Computed values

CdHgSe2 [P-4m2] / DFT (LDA) / formation energy: -0.36 eV/atom
TiMo5 [P2/m, no. 10] / PET-OMAD-S (machine-learned potential) / formation energy: -0.09 eV/atom
Zn6PAs3 [R-3m, no. 166] / PET-OMAD-S (machine-learned potential) / formation energy: 0.05 eV/atom
PbSnBi2 [P-6m2] / PET-MAD-S 1.6 (machine-learned potential) / formation energy: 0.17 eV/atom
Hg4TeSe3 [P-43m] / PET-OMAD-S (machine-learned potential) / formation energy: -0.18 eV/atom
HgMgSe2 [P3m1, no. 156], P3m1 order with 12% unlike pairs / DFT-PBEsol / formation energy: -0.70 eV/atom
RbInH4 [I-4m2, no. 119] / MACE-MPA-0+D3(BJ) (machine-learned potential) / formation energy: -0.10 eV/atom
Ta2Sn [P63/mmc] / SCAN / formation energy: 0.15 eV/atom
HfSn3O8 [Pmmm, no. 47] / DFT (LDA) (remark: doubtful: it includes the strain energy of another functional's geometry) / formation energy: -2.35 eV/atom
CdGeH3F3 [Pmmm, no. 47] / DFT-PBE (remark: doubtful: it includes the strain energy of another functional's geometry) / formation energy: -0.91 eV/atom
CaTaB4C4 [P4/m, no. 83] / DFT-PBE (remark: doubtful: it includes the strain energy of another functional's geometry) / formation energy: -0.12 eV/atom
GeTi2VO8 [Cmm2, no. 35] / DFT-PBE / formation energy: -2.48 eV/atom
Hf2SSe3 [P3m1, no. 156] / DFT-r2SCAN (remark: doubtful: it includes the strain energy of another functional's geometry) / formation energy: -1.61 eV/atom
SbNbO4 [Cmmm, no. 65] / DFT-PBE (remark: doubtful: it includes the strain energy of another functional's geometry) / formation energy: -1.88 eV/atom
Rh3Pb2Se2 [R-3m, no. 166] / SevenNet-l3i5 (machine-learned potential) / formation energy: -0.32 eV/atom
InAlO3 [Pm-3m, no. 221] / DFT-PBE / formation energy: -1.79 eV/atom
YGa5 [P6/mmm, no. 191] / DFT-PBE / formation energy: -0.18 eV/atom
Sc3InN4 [C2/m, no. 12] / DFT-PBE (remark: doubtful: it includes the strain energy of another functional's geometry) / formation energy: -1.38 eV/atom
HfSi2O6 [C222, no. 21] / SCAN (remark: doubtful: it includes the strain energy of another functional's geometry) / formation energy: -3.24 eV/atom
GaInP2 [C2/m] / DFT-PBEsol (remark: doubtful: it includes the strain energy of another functional's geometry) / formation energy: -0.02 eV/atom
GaAl2NP2 [I-4m2, no. 119] / DFT-r2SCAN (remark: doubtful: it includes the strain energy of another functional's geometry) / formation energy: -0.73 eV/atom
Ge4SSe3 [P4/mmm, no. 123] / DFT-PBEsol / formation energy: -0.24 eV/atom
GeBiSbSe4 [I-4m2, no. 119] / WC / formation energy: -0.21 eV/atom
Hf2NbMo2C5 [I4/mmm, no. 139] / PET-MAD-S 1.6 (machine-learned potential) / formation energy: -0.54 eV/atom